DFT results

compound; system; method; remark; length of the new O-Si bond in the product [Å]; length of the new H-Si bond in the product [Å]
clean Si(001)-2×1 with rebonded SB steps; reaction H2O(g) → OH* + H* (dissociative adsorption) at the two atoms of the upper terrace's last dimer (bare Si and bare Si), 4.73 nm² cell; r²SCAN+rVV10; the steps were kept buckled, though a level form with spins is lower in some methods; 1.65; 1.49